Relaxed structures from a DFT study of the aqueous cleavage of the Ge-H bond of GeH2(SiH3)-H (a cluster model of SiGe) by HF2⁻ with NH4⁺; 3 further explicit waters, its parts already together

They can include metastable forms and fragments. Learned potentials proposed many of the starting structures.

The reactants' complex (2 F, 1 Ge, 17 H, 1 N, 3 O and 1 Si atoms, singlet), relaxed in B3LYP-D4 in a continuum of water:
25
pbc="F F F"
Si 1.076 1.049 -1.714
Ge 2.713 0.965 0.024
H 2.555 -0.294 0.897
F -2.821 -0.546 0.267
F -2.676 1.744 0.515
N -0.479 -0.963 1.664
O -0.37 1.884 2.006
O -1.668 -1.864 -1.748
O 0.671 -2.485 -0.443
H -0.294 0.972 -1.154
H 1.269 -0.077 -2.664
H 1.212 2.324 -2.466
H 2.589 2.203 0.938
H 4.134 0.961 -0.577
H -2.761 0.693 0.382
H 0.144 -1.439 0.978
H -0.477 -1.474 2.552
H -1.439 -0.941 1.258
H -0.193 0.025 1.822
H 0.319 2.406 1.568
H -1.164 1.97 1.434
H -1.559 -1.265 -2.502
H -2.128 -1.327 -1.057
H -0.106 -2.276 -1.019
H 1.453 -2.244 -0.962

The products' complex (2 F, 1 Ge, 17 H, 1 N, 3 O and 1 Si atoms, singlet), relaxed in B3LYP-D4 in a continuum of water:
25
pbc="F F F"
Si -0.646 -1.544 -1.715
Ge -2.023 -0.401 -0.137
H -0.444 2.7 1.352
F -2.141 1.261 -1.241
F -1.939 -2.075 1.01
N 1.43 0.144 1.786
O 0.114 2.448 -1.846
O 0.413 -2.45 2.078
O 2.111 0.922 -0.811
H -1.366 -2.751 -2.2
H -0.301 -0.7 -2.887
H 0.612 -1.989 -1.063
H -1.433 0.409 1.026
H -3.552 -0.538 -0.183
H -0.016 3.267 1.626
H 0.693 0.781 2.107
H 2.257 0.269 2.378
H 1.671 0.382 0.791
H 1.086 -0.846 1.864
H -0.755 2.01 -1.646
H 0.154 2.498 -2.813
H 0.879 -3.094 1.523
H -0.491 -2.364 1.67
H 1.385 1.453 -1.232
H 2.302 0.207 -1.436
